{"formula": "ZrTi2N3", "sg": "I4/mmm", "xc": "r2SCAN meta-GGA", "density of states N(E) averaged over approximately EF ± 0.4 eV [states/eV per atom]": 0.396}
{"formula": "RuCoIr2Si8", "sg": "Cmmm", "xc": "revPBE", "density of states N(E) averaged over approximately EF ± 0.4 eV [states/eV per atom]": 0.424}
{"formula": "MgAl3", "sg": "Cmmm", "case": "neutral Al vacancy (V_Al) (next to 8 Al and 4 Mg), 32-site supercell", "xc": "DFT (PBEsol)", "remark": "doubtful: the k-mesh, or the interpolation on it, may be too coarse", "density of states N(E) averaged over approximately EF ± 0.4 eV [states/eV per atom]": 0.398}
{"formula": "GaAlPSb", "sg": "R3m", "case": "neutral Ga vacancy (V_Ga), -2.25% biaxial strain in the (0001) plane of the ordered structure, 28-atom supercell", "xc": "RPBE", "density of states N(E) averaged over approximately EF ± 0.4 eV [states/eV per atom]": 0.233}
{"formula": "HfNbZr4Ti2Si8", "sg": "Pm", "xc": "LAK", "density of states N(E) averaged over approximately EF ± 0.4 eV [states/eV per atom]": 0.332}
{"formula": "rock-salt ZrN", "xc": "DFT (PBEsol)", "density of states N(E) averaged over approximately EF ± 0.4 eV [states/eV per atom]": 0.304}
{"formula": "HfTiSi4", "sg": "P2_1/m", "case": "neutral Si vacancy (V_Si) (site 2 of 4), 24-site supercell", "xc": "WC", "density of states N(E) averaged over approximately EF ± 0.4 eV [states/eV per atom]": 0.311}
{"formula": "L12 Ag3In", "xc": "DFT (PBEsol)", "remark": "doubtful: the k-mesh, or the interpolation on it, may be too coarse", "density of states N(E) averaged over approximately EF ± 0.4 eV [states/eV per atom]": 0.298}